- amorphous In-Ga-Zn oxide (In:Ga:Zn = 2:1:2), O atom (bonded to 1 In, 1 Ga and 2 Zn; 2.48 Å from the defect) at an O vacancy holding one H (charge +1; as H on metal; the missing O was bonded to 1 Ga and 3 Zn; nearest metals Zn at 2.0 Å, Zn at 2.2 Å, Ga at 2.3 Å, Zn at 2.7 Å and Zn at 3.3 Å): r2SCAN (remark: such values missed their lab check; a learned potential made the glass) quadrupole coupling C_Q of ¹⁷O 3.21 MHz, field-gradient asymmetry η 0.78
- amorphous In-Ga oxide (In:Ga = 1:1), O atom (bonded to 1 In and 2 Ga; 2.78 Å from the defect) at an O vacancy holding one H (charge +1; as H on metal; the missing O was bonded to 3 In and 1 Ga; nearest metals Ga at 1.9 Å, In at 2.3 Å, In at 2.6 Å, In at 2.7 Å and Ga at 3.6 Å): r2SCAN (remark: not checked against measurements; a learned potential made the glass; without the cell's charged background, about 0.2 eV higher per unit of positive charge; with the core hole its sign may differ) initial-state O 1s binding-energy shift (relative to its element's mean in the defect-free film) 0.71 eV, initial-state O 1s binding-energy shift (relative to the same atom without the defect) 0.05 eV
- slab model of the orthorhombic Pca21 Hf$_{0.5}$Zr$_{0.5}$O$_2$ (001) surface (free-standing, 6 cation layers), polar axis c, Hf and Zr in alternate planes, 1×2 cell, with 2 × (OH⁻ added on the positive face and H⁺ added on the negative face), doped with 1 La for Hf and 1 F for O per 53 Å² cell, dopants in the outermost cation layer at the polarization's positive face: one-shot HSE06 on r2SCAN+rVV10 orbitals and geometries (remark: the same calculation in r2SCAN+rVV10 missed its lab check; includes a lasting rearrangement of the host with the dopants in the middle; includes a rearrangement of a face with the dopants in the middle) segregation energy from the film's middle (negative if favorable) -1.388 eV per La
- hydroxylated m-HfO$_2$($\bar{1}$11) slab with 2.3 singly coordinated and 2.3 bridge-bonded OH groups per nm² of surface, surface Hf atom (bonded to 6 O, and to Cl of the adsorbate; 1.5 Å below the adsorbate-free surface's top heavy atom) beside intact adsorbed GeCl4, adsorbate coverage of 0.76 per nm²: r2SCAN on r2SCAN+rVV10 geometries (remark: at best metastable, as a reacted form is lower) Bader charge of Hf (ground state) 2.63 e, Bader charge of Hf (with the core hole, counting its charge) 2.75 e
- hydroxylated α-Al$_2$O$_3$(0001) (15.3 bridging OH/nm²), band of the antisymmetric deformation of CH3 bonded to Al (10 modes per cell) at the reacting site after the step O-SiMe3* + Al2Me6 → O-Al2Me5* + SiMe4 (earlier: SiMe3(NMe2) binds at O-H and loses NMe2 as HNMe2), cell covering 1.4 square nanometres: r2SCAN+rVV10 (remark: such values missed their lab check in r2SCAN+rVV10; the product may have lower forms) harmonic wavenumber of the band's lowest mode 1437 cm-1, harmonic wavenumber of the band's highest mode 1482 cm-1
- threefold-coordinated Ge atom with one dangling bond and three O neighbours, near the interface between GeO$_2$ and Ge(111), a-GeO$_2$ side of interface 2, d = 5.9 Å: HSE06 (remark: one site in one model; its depth differs with its charge; this method missed its lab check) transition level above valence band of Ge (+1/0) 0.42 eV
- single Ir atom adsorbed at the B step edge (triangular microfacet) of Zr(0001): transition-state theory on r2SCAN+rVV10 with PBEsol's prefactor (remark: this method missed its lab check on barriers; the slab's magnetism may be an artefact) rate per path of descending the step by a hop (25 °C) 2.6e-21 s⁻¹, rate per path of descending the step by a hop (100 °C) 1.1e-14 s⁻¹, rate per path of descending the step by a hop (250 °C) 3.9e-07 s⁻¹, rate per path of descending the step by a hop (400 °C) 0.0059 s⁻¹
- α-Ga2O3 (R-3c) with W on 6.25% of the Ga sites (2.6×10²¹ cm⁻³), periodic array of neutral dopants, at the undoped r2SCAN lattice, no spin-orbit coupling: HSE06 on r2SCAN geometries (remark: not checked against measurements; other states lie between the host-like edges) computed change in the band gap on doping (between the host-like band edges) 0.261 eV, computed gap between the doped cell's filled and empty bands (at the sampled k-points) 0.994 eV
- bare monoclinic ZrO2(-111), Ta atom (bonded to 5 Cl, and to O of the surface) of intact adsorbed TaCl5, coverage 0.75 per nm²: r2SCAN on r2SCAN+rVV10 geometries Bader charge of Ta (ground state) 2.62 e, Bader charge of Ta (with the core hole, counting its charge) 2.34 e, adsorbate's gain of Bader electrons with the core hole (which overstates the charge transfer) 0.39
- [TiO(C$_2$H$_4$O$_2$)(OH)$_2$]²⁻ dianion in the aqueous phase, square pyramidal, singlet, ligand bound by 2 alcohol O; ligand, in any protonation state: ethylene glycol: B3LYP-D4/C-PCM with 12 explicit outer waters mean bond length from Ti to the ligand's alcohol O 2.032 Å, mean bond length from Ti to oxo 1.721 Å, mean bond length from Ti to hydroxide 1.921 Å, number of hydrogen bonds donated to the outer waters 2, number of hydrogen bonds accepted from the outer waters 9
- Pt2Al3 (P-3m1), free-standing 0.85 nm thick (01-12) film, 12 atomic layers: r2SCAN relaxed interlayer spacing (layers 1 and 2 from the top, negative as they have swapped) -0.005 Å, relaxed interlayer spacing (layers 2 and 3 from the top) 0.270 Å, relaxed interlayer spacing (layers 3 and 4 from the top) 1.773 Å
- H interstitial in an amorphous In-Mg mixed oxide (In:Mg = 5:1 by moles of metal), mean across samples: HSE06 + transition-state theory with r2SCAN prefactors (remark: a learned potential made the glass; the activation energy is too high, to judge by measurements on In-Ga-Zn oxides) activation energy of the defect's diffusivity (charge +1, 100 to 400 °C) 1.22 eV
- O$_2$ on cubic (zinc-blende) ZnS(110) precovered with one H$_2$S per top Zn site, of which one third is dissociated as SH + H, molecularly adsorbed at 0.82 per nm²: r2SCAN+rVV10 (remark: not checked against measurements; at best metastable, as a reacted form is lower in r2SCAN+rVV10) adsorption energy (negative if bound) -0.16 eV
- β-Ga$_2$O$_3$, Fe$_\text{Ga}$-In$_\text{Ga}$ associate, charge +1, spin 2, on the Ga site with 6 O at a mean 2.00 Å and the Ga site with 6 O at a mean 2.00 Å, about C1 symmetry, nucleus: Ga with 6 O at 1.91 to 2.13 Å, 3.03 Å from the atom with the most spin: HSE06 (remark: the ground state is unsure) quadrupole coupling eQVzz/h of ⁶⁹Ga 13.5 MHz, field-gradient asymmetry η 0.60, net spin on the atom (in its Voronoi cell) 0.005 electrons, net s spin on the atom (in its PAW sphere) 0.003 electrons, net p spin on the atom (in its PAW sphere) 0.003 electrons
- reaction Si$_3$H$_8$* → SiH$_3$SiH$_2$* + SiH$_3$* on Si-terminated TaSi$_2$(10$\bar{1}$2) whose surface already holds 7.9 CH$_3$O per nm², 1.53 nm² of surface per periodic cell: harmonic transition-state theory on optB88-vdW//rev-vdW-DF2 (remark: the same calculation in rev-vdW-DF2 missed its lab check on clean surfaces' barriers; the layer has a lower arrangement that the search missed; the surface itself rearranges; counts from the reactant's rearranged layer; the top may be too high, as its layer is in a higher form than the reactant's; the search may have missed a lower arrangement of the layer; may include a further rebuilding of the surface; getting through the layer probably has a higher barrier; only an estimate, as no saddle converged) log10 of the reaction probability per collision from the gas (300 °C, if the layer doesn't block it) -17.8
- AlTi$_2$N (P6$_3$/mmc), Cl hopping between interstitial positions, along [001], the slowest diffusion direction: r2SCAN+rVV10 + harmonic transition-state theory on rescaled r2SCAN geometries and vibrations (remark: not checked against measurements; one saddle of the network is mostly a move of host atoms, with an assumed prefactor; most of the impurity would be trapped at vacancies, so a measured diffusivity would be lower) log10 of the diffusivity in m²/s (100 °C) -76.1, log10 of the diffusivity in m²/s (400 °C) -44.6, log10 of the diffusivity in m²/s (800 °C) -30.0, activation energy of diffusion (Arrhenius slope at 400 °C) 5.22 eV, log10 of the diffusion prefactor D0 in m²/s (400 °C) -5.5